Calculated properties

ωB97M-V//ωB97X-D3(BJ) predicts that gaseous ZnCl(OAc) (name: (acetato)chlorozinc) (remark: not checked against measurements) has a vertical ionization energy of 10.99 eV, an IP_ad (cation rearranges during geometry optimization) of 10.29 eV, an EA_ad of 0.81 eV and a VDE (anion) of 2.11 eV. rev-vdW-DF2 predicts that surface decomposition of CH2NH2* to CHNH2* + H* on the Al termination of Al3Ta(110) (remark: not checked against measurements) has a reaction energy with each species adsorbed separately of 1.05 eV. DFT (r2SCAN) predicts that an In atom (bonded to 5 O; to 6 O without the defect; 2.56 Å from the defect) at an O vacancy holding two H (charge +2; as one H on metal and a hydroxyl; the missing O was bonded to 2 In, 1 Ga and 1 Zn; nearest metals Ga at 1.9 Å, In at 2.2 Å, In at 2.6 Å, Zn at 2.6 Å and Zn at 3.5 Å) in a-InGaZnO4 (low density, 4.75 g/cc) (remark: such values missed their lab check, which had only other elements; a learned potential made the glass) has a C_Q (e²qQ/h) of ¹¹⁵In of 252 MHz and a quadrupole asymmetry parameter η of 0.34. r2SCAN+rVV10 predicts that the etch step *AlCl + *OH + HF(g) + HF(g) → *AlCl-F + HF(g) + H2O(g) (HF turning OH into H2O, with a second HF as the proton's relay) on chlorinated α-Al2O3(0001) (terminal Cl: 5.1 nm⁻², bridging OH: 5.1 nm⁻²) (1.37 nm² surface cell) (remark: not checked against measurements; includes a rearrangement after desorption; the product is barely a minimum) has a total desorption energy of the two gaseous products of -0.43 eV. DFT (PBEsol) gives tetragonal Hf0.5Zr0.5O2:La,Ta (P42/nmc, 3.12% La and 3.12% Ta relative to all cations) (zero external stress, random alloy modelled by one Hf15Zr15LaTaO64 SQS) (remark: the same calculation in r2SCAN+rVV10 missed its lab check; functionals disagree widely) a ⟨ε^S⟩, static relative permittivity of 70.3, a minimum principal static dielectric constant (clamped, constant strain) of 20.1, an intermediate principal static κ at fixed strain of 86.9 and an ε_max^S (static, largest principal value) of 103.9. r2SCAN+rVV10 gives a C atom (bonded to H and 2 C, and to Ru of the surface; one of 5 alike) of intact adsorbed benzaldehyde on bare Ru(0001) (coverage 0.99 per nm²) a bonded C–H distance of 1.09 Å, a minimum C–C bond length of 1.42 Å, a maximum C–C bond length of 1.46 Å, a C(adsorbate)-Ru(surface) bond distance of 2.22 Å and a z − z(top heavy atom of the adsorbate-free surface) of 2.2 Å. r2SCAN-D4//ωB97X-D3(BJ) predicts that the gas-phase protolysis Co(CH2CHCH2)(CO)3 + N2H4 → Co(NH2NH)(CO)3 + CH3CHCH2 (remark: the same calculation in ωB97M-V missed its lab check on transition metals' reaction enthalpies) has a ΔrH(298 K) of 26.7 kJ/mol. rev-vdW-DF2//r2SCAN+rVV10 predicts that the reaction O-H* + Ru(tmm)(CO)3 → O-Ru(CO)3(tmm·H)* (Ru(tmm)(CO)3 = tricarbonyl(trimethylenemethane)ruthenium) at a full inhibitor layer of (dimethylamino)trimethylsilane (bound by SiMe3(NMe2) + H* → SiC3H9* + C2H7N; 2.7 per nm²), less one molecule per cell, on amorphous MoO3 with 4.1 OH per nm² (a model of molybdenum's native oxide) (1.46 nm² cell) (remark: not checked against measurements; from a constrained structure, not a true saddle; one patch of a glass that a learned potential made) has a TS energy relative to separated reactants of 0.04 eV and a ΔETS, inhibited minus uninhibited surface, each at its best site of -0.14 eV.